DFT results

Task: estimate the r2SCAN+rVV10 result for a free-standing (-111) film of 5 cation layers cut from monoclinic (P21/c) ZrO2 (with 3 H2O taken up on each face per 44 Å² cell) (remark: not checked against measurements).
Answer: spacing between cation layers 1 and 2 (counted from the surface, mean of both faces) 3.157 Å and spacing between cation layers 2 and 3 (counted from the surface, mean of both faces) 3.167 Å

Task: estimate the r2SCAN+rVV10 result for a free-standing (001) film of 2 cation layers cut from monoclinic (P21/c) HfO2 (with 2 × (O replaced by 2 F) on each face per 26 Å² cell) (remark: not checked against measurements).
Answer: spacing between cation layers 1 and 2 (counted from the surface, mean of both faces) 2.637 Å